compound & space group & method & V/N [A^3/atom] \\
\hline
Rb3PdF6 & P21/c & DFT (r2SCAN) & 19 \\
InSr5Ge2 & I4/mcm, #140 & DFT (r2SCAN) & 35 \\
IrInCa2O6 & P2_1/c, #14 & DFT (r2SCAN) & 12 \\
AuAgRb4As2 & C2/m, #12 & r2SCAN+rVV10 & 32 \\